DFT results

Within PBE+D3(BJ), an isolated sheet of monoclinic AgAlCl₄ (C2/m) (1 monolayer) is found to have an ionization potential (IP) of 6.36 eV.